formula  symmetry  case  theory  remark  ΔEf [eV]
Ti2Rh6B  Fm-3m  neutral B-on-Rh antisite, 36-atom cell, from the pure elements  MACE-MPA-0 (machine-learned potential)  -  1.08
ScZn2SbO6  R3  neutral point defect Sb_Sc, 40-atom cell, chemical potentials of the pure elements  MS1  doubtful: it includes the strain energy of another functional's geometry  7.63